Computed values

| formula | space group | case | theory | result |
|---|---|---|---|---|
| HfVS₄ | P3̄m1, no. 164 | neutral vanadium antisite on the hafnium site, 36-atom supercell | MS1 | DOS within ~0.4 eV of E_F 0.368 states/eV per atom; spin polarization around the Fermi energy 85.81 %; net spin magnetic moment per cell 7.179 μB; maximum site-projected spin moment 1.393 μB |
| Ta₄W₄Mo₃ | C2/m, no. 12 | - | HSE06 | DOS within ~0.4 eV of E_F 0.446 states/eV per atom |